Ga3VO7 (R3m, rhombohedral) | GFN1-xTB (tight binding) | K0 106 GPa
CaTlAlS4 (Cmcm, orthorhombic) | PET-MAD-S 1.6 (machine-learned potential) | K0 54 GPa
LiCuIn2Te2Se2 (Fmm2, orthorhombic) | PET-OMat-S (machine-learned potential) | K0 36 GPa
Nb2ReZn (P4/mmm, tetragonal) | BLYP | K0 159 GPa
Sr2SnO2SeS (Cm, monoclinic) | SevenNet-l3i5 (machine-learned potential) | K0 47 GPa
BaPdRhGe2 (I-4m2, tetragonal) | GGA-PBEsol | K0 60 GPa
TaPt (P4/nmm) | PET-OMat-S (machine-learned potential) | K0 226 GPa
ScLa2Zn3 (P4/mmm, tetragonal) | GGA-PBEsol | K0 60 GPa
Ni4GaGe3 (Im-3m) | PET-OMat-S (machine-learned potential) | K0 130 GPa
Ca2CdBi2 (Cmc21) | r2SCAN meta-GGA | K0 32 GPa
YHfNi4Ga2 (P-6m2) | SevenNet-l3i5 (machine-learned potential) | K0 131 GPa
Ti5CrSe6 (P-31m, trigonal) | GGA-PBEsol | K0 96 GPa
Sr2ScNbO6 (Fm-3m, cubic) | GGA-PBEsol | K0 164 GPa
GaSeBr (P21/m, monoclinic) | rVV10 | K0 18 GPa
Pb3CdS4 (Pmmm, orthorhombic) | GGA-PBEsol | K0 64 GPa
Cr2Mn3Al (P4/mmm, tetragonal) | HSEsol | K0 279 GPa
Sc2O2Te (P-3m1, trigonal) | SevenNet-0 (machine-learned potential) | K0 82 GPa
ZrTi2CuN (P4/mmm, tetragonal) | GGA-PBEsol | K0 174 GPa
CoIn2Cu (P4/mmm) | GGA-PBEsol (remark: not the ground state) | K0 122 GPa
Zr4Cu3PdAl4 (P2/m, monoclinic) | SevenNet-l3i5 (machine-learned potential) | K0 122 GPa
BaPd2Sn (R-3m, rhombohedral) | GGA-PBEsol | K0 60 GPa
LaRhPb3 (I4mm, tetragonal) | GGA-PBEsol | K0 70 GPa
NiAg2Cu3 (P2/m, monoclinic) | EAM (force field) | K0 120 GPa
CdHg2ZnTe4 (R3m) | GGA-PBEsol | K0 43 GPa